{"compound": "Co2 Cu3", "space_group": "R3̄m", "method": "mBEEF", "remark": "doubtful: it includes the strain energy of another functional's geometry", "formation energy from the elements [eV atom⁻¹]": 0.03}
{"compound": "Nb5MoRu4", "space_group": "P4/mmm", "method": "WC", "remark": "doubtful: it includes the strain energy of another functional's geometry", "formation energy from the elements [eV atom⁻¹]": -0.19}
{"compound": "Pd1 Ta3", "space_group": "Cmmm", "method": "SCAN", "remark": "doubtful: it includes the strain energy of another functional's geometry", "formation energy from the elements [eV atom⁻¹]": -0.17}
{"compound": "Ga1 Sb5 Sc2 Y2", "space_group": "R3̄m", "method": "DFT-LDA", "remark": "doubtful: it includes the strain energy of another functional's geometry", "formation energy from the elements [eV atom⁻¹]": -0.77}
{"compound": "Ga1 In3 N1 Sb3", "space_group": "Pm", "method": "GGA-PBEsol", "formation energy from the elements [eV atom⁻¹]": 0.06}
{"compound": "NbTi2Si3C6", "space_group": "P3m1", "method": "r²SCAN", "formation energy from the elements [eV atom⁻¹]": -0.14}
{"compound": "GdScCu4", "space_group": "Pmna", "method": "r²SCAN", "remark": "doubtful: it includes the strain energy of another functional's geometry", "formation energy from the elements [eV atom⁻¹]": -0.19}
{"compound": "O5 Sc2 Sr2", "space_group": "P4/mmm", "method": "r²SCAN", "formation energy from the elements [eV atom⁻¹]": -3.44}
{"compound": "Pb3 Se3 Sn1 Te1", "space_group": "Amm2", "method": "WC", "formation energy from the elements [eV atom⁻¹]": -0.52}
{"compound": "Ag2 Cu7 Sn3", "space_group": "P3m1", "method": "GGA-PBEsol", "formation energy from the elements [eV atom⁻¹]": 0.09}
{"compound": "Hg1 Mg1 Te3 Zn1", "space_group": "Imm2", "method": "DFT-LDA", "formation energy from the elements [eV atom⁻¹]": -0.39}
{"compound": "LiRhSi2O6", "space_group": "R3", "method": "HSE", "formation energy from the elements [eV atom⁻¹]": -2.08}
{"compound": "Ge3 Pd4 Sr2 Zn1", "space_group": "P4̄m2", "method": "SevenNet-0 (machine-learned potential)", "formation energy from the elements [eV atom⁻¹]": -0.72}
{"compound": "Al1 Ba1 Ir1 O6", "space_group": "P3̄1m", "method": "SevenNet-l3i5 (machine-learned potential)", "formation energy from the elements [eV atom⁻¹]": -1.65}
{"compound": "Au2 Gd2 In1", "space_group": "P4/mbm", "method": "r²SCAN", "formation energy from the elements [eV atom⁻¹]": -0.86}
{"compound": "Ba2SrZr3O9", "space_group": "Cmm2", "method": "GGA-PBEsol", "formation energy from the elements [eV atom⁻¹]": -3.40}